DFT results

Compound  Space group  Case  Method  Lattice thermal conductivity [W/m·K]  Isotopically pure lattice thermal conductivity [W/m·K]  κph with boundary scattering for 100 nm grains [W/m·K]  Lattice contribution to the thermal diffusivity [mm²/s]  Constant-volume heat capacity [MJ/(m³ K)]  Cv-weighted anharmonic phonon linewidth as % of frequency
zinc-blende cobalt(II) oxide  F-43m, #216  at 300 kelvin  r2SCAN+U  75  75  31  27  2.78  0.44
La2FeCrO6  P21/c, #14  at 300 kelvin  r2SCAN+U  4.7  4.7  3.0  1.7  2.77  2.5